According to a mean-field microkinetic model on rev-vdW-DF2 (worse than guessing on published processes), the CpIr(CO)2/purge/H$_2$O$_2$/purge sequence for thermal Ir ALD on Ir(111) (doses: 10 Pa for 2 s then 100 Pa for 10 s, with 5 s purges) (remark: this model missed its lab check; the precursor already loosens a ligand as it lands; the model has no sink for the precursor's carbon, so any that stays limits growth; no sign that the precursor is stable; rests on which adsorbates are assumed to crowd each other; the precursor may go on decomposing, so the real window may end far lower; the film may be impure; near this end, the outcome rests on a by-product's vapour pressure, which is very unsure; near this end, etching may be this functional's error) has a high-temperature end of the ALD window for a scan from 50 to 400 °C of 375 °C.

At the a mean-field microkinetic model on optB88-vdW//rev-vdW-DF2 (worse than guessing on published processes) level, thermal ALD of RhAl on Al/Rh-terminated RhAl(110) from Rh(CH2CHCH2)3, then Al(CH3)2Cl, then H2 (doses: 10 Pa for 2 s then 100 Pa for 10 s then 100 Pa for 10 s, with 5 s purges) (remark: this model missed its lab check; the model has no sink for the precursor's carbon, so any that stays limits growth; no sign that the precursor is stable) shows a high-temperature end of the ALD window for a scan from 50 to 400 °C of 375 °C.

According to a mean-field microkinetic model on rev-vdW-DF2 (worse than guessing on published processes), the thermal ALD cycle RuOF$_4$ / purge / HCHO / purge for Ru on Ru(0001) (doses: 10 Pa for 2 s then 100 Pa for 10 s, with 5 s purges) (remark: this model missed its lab check; depends on steps whose barriers are unknown; rests on which adsorbates are assumed to crowd each other; the precursor may go on decomposing, so the real window may end far lower; the film may be impure; by-products leave only because the model's crowding weakens their binding; the window has gaps) has a high-temperature end of the ALD window for a scan from 50 to 400 °C of 400 °C.

At the a mean-field microkinetic model on rev-vdW-DF2 (worse than guessing on published processes) level, the thermal ALD cycle Rh(CH$_2$CHCH$_2$)$_3$ / purge / O$_2$ / purge for Rh on Rh(211) (doses: 10 Pa for 2 s then 100 Pa for 10 s, with 5 s purges) (remark: this model missed its lab check; every site acts as a step edge in the model; the precursor already loosens a ligand as it lands; the model has no sink for the precursor's carbon, so any that stays limits growth; no sign that the precursor is stable; saturation is unsure, as dense layers rebuild the surface; the precursor may go on decomposing, so the real window may end far lower; the film may be impure) shows a high-temperature end of the ALD window for a scan from 50 to 400 °C of 400 °C.

At the a mean-field microkinetic model on rev-vdW-DF2 (worse than guessing on published processes) level, PtSi deposition on the Si-terminated (011) face of PtSi (indexed with b < a < c) by thermal ALD with successive exposures to PtF$_6$ and SiH$_3$N(CH$_3$)$_2$ (doses: 10 Pa for 2 s then 100 Pa for 10 s, with 5 s purges) (remark: this model missed its lab check; some by-products' volatility is assumed; saturation is unsure, as dense layers rebuild the surface; rests on which adsorbates are assumed to crowd each other; the precursor may go on decomposing, so the real window may end far lower; the film may be impure; by-products leave only because the model's crowding weakens their binding; a dose's limit may be the assumed depth at some temperatures) shows a high-temperature end of the ALD window for a scan from 50 to 400 °C of 400 °C.

At the a mean-field microkinetic model on RPBE//rev-vdW-DF2 (worse than guessing on published processes) level, the thermal ALD cycle Mo(CH$_2$CHCH$_2$)$_4$ / purge / N$_2$O / purge for Mo on Mo(110) (doses: 10 Pa for 2 s then 100 Pa for 10 s, with 5 s purges) (remark: this model missed its lab check; the precursor already loosens a ligand as it lands; the model has no sink for the precursor's carbon, so any that stays limits growth; no sign that the precursor is stable; saturation is unsure, as dense layers rebuild the surface) shows a high-temperature end of the ALD window for a scan from 50 to 400 °C of 400 °C.

At the a mean-field microkinetic model on rev-vdW-DF2 (worse than guessing on published processes) level, thermal ALD of IrAl on Al/Ir-terminated IrAl(110) from Ir(CH2CHCH2)3, then AlI3, then H2 (doses: 10 Pa for 2 s then 100 Pa for 10 s then 100 Pa for 10 s, with 5 s purges) (remark: this model missed its lab check; the model has no sink for the precursor's carbon, so any that stays limits growth; no sign that the precursor is stable; rests on which adsorbates are assumed to crowd each other; the precursor may go on decomposing, so the real window may end far lower; the film may be impure; by-products leave only because the model's crowding weakens their binding) shows a high-temperature end of the ALD window for a scan from 50 to 400 °C of 400 °C.

According to a mean-field microkinetic model on r2SCAN+rVV10//rev-vdW-DF2 (worse than guessing on published processes), thermal ALD of NiAl on Al/Ni-terminated NiAl(110) from Ni(CH2CHCH2)2, then Al(N(CH3)2)3, then H2 (doses: 10 Pa for 2 s then 100 Pa for 10 s then 100 Pa for 10 s, with 5 s purges) (remark: this model missed its lab check; growth from the precursor alone may be false; the model has no sink for the precursor's carbon, so any that stays limits growth; no sign that the precursor is stable) has a high-temperature end of the ALD window for a scan from 50 to 400 °C of 400 °C.

At the a mean-field microkinetic model on rev-vdW-DF2 (worse than guessing on published processes) level, thermally activated (plasma-free) ALD of NbSi$_2$ on NbSi$_2$(10$\bar{1}$2) with Si termination, half-cycles in the order NbI$_5$, Si$_3$H$_8$ (doses: 10 Pa for 2 s then 100 Pa for 10 s, with 5 s purges) (remark: this model missed its lab check; saturation is unsure, as dense layers rebuild the surface; the precursor may go on decomposing, so the real window may end far lower; by-products leave only because the model's crowding weakens their binding; near this end, may be a numerical spike; near this end, the outcome rests on a by-product's vapour pressure, which is very unsure) shows a high-temperature end of the ALD window for a scan from 50 to 400 °C of 125 °C.

According to a mean-field microkinetic model on rev-vdW-DF2 (worse than guessing on published processes), thermal ALD of RhSi on Si-terminated MnP-type RhSi(011) (axes b < a < c) from Rh(C2H4)2Cp, then SiH2Cl2 (doses: 10 Pa for 2 s then 100 Pa for 10 s, with 5 s purges) (remark: this model missed its lab check; the model has no sink for the precursor's carbon, so any that stays limits growth; no sign that the precursor is stable; some by-products' volatility is assumed; rests on which adsorbates are assumed to crowd each other; the precursor may go on decomposing, so the real window may end far lower; the film may be impure) has a high-temperature end of the ALD window for a scan from 50 to 400 °C of 400 °C.

According to a mean-field microkinetic model on optB88-vdW//rev-vdW-DF2 (worse than guessing on published processes), thermal ALD of Ni2Si on Ni-terminated δ-Ni2Si(100) (axes b < a < c) from Ni(tmeda)Cl2, then SiCl4, then H2 (doses: 10 Pa for 2 s then 100 Pa for 10 s then 100 Pa for 10 s, with 5 s purges, tmeda: tetramethylethylenediamine) (remark: this model missed its lab check; growth from the precursor alone may be false; the model has no sink for the precursor's carbon, so any that stays limits growth; no sign that the precursor is stable; a dose's limit may be the assumed depth at some temperatures) has a high-temperature end of the ALD window for a scan from 50 to 400 °C of 225 °C.

At the a mean-field microkinetic model on rev-vdW-DF2 (worse than guessing on published processes) level, thermal ALD of MoSi2 on Si-terminated tetragonal MoSi2(112) from Mo(N(CH3)2)4, then Si3H8 (doses: 10 Pa for 2 s then 100 Pa for 10 s, with 5 s purges) (remark: this model missed its lab check; growth from the precursor alone may be false; the model has no sink for the precursor's carbon, so any that stays limits growth; no sign that the precursor is stable; saturation is unsure, as dense layers rebuild the surface; rests on which adsorbates are assumed to crowd each other; the film may be impure) shows a high-temperature end of the ALD window for a scan from 50 to 400 °C of 150 °C.